surface reaction CH2C(O)O(ads) + O(ads) → CHC(O)O(ads) + OH(ads) on Ru(10-15) by r²SCAN+rVV10//rev-vdW-DF2 (remark: not checked against measurements) → energy of reaction with all species adsorbed separately 0.28 eV
reaction MoO2(acac)2* + O* → MoO2(acac)* + CH3C(O)2CHC(CH3)O* on Mo(111), acac: acetylacetonate by r²SCAN+rVV10//rev-vdW-DF2 (remark: this method puts whole depositions too far uphill) → energy of reaction with all species adsorbed separately -0.73 eV